At the DFT-PBEsol level, Na2FeCdAs2 (P-4m2) (spins alternating (001) planes) shows a net moment of 0.00 μB/atom.

According to DFT-PBE, hexagonal LaNi4Cu (P-6m2, No. 187) (+1% uniaxial strain along [0001]) (remark: doubtful) has a net moment of 0.10 μB/atom.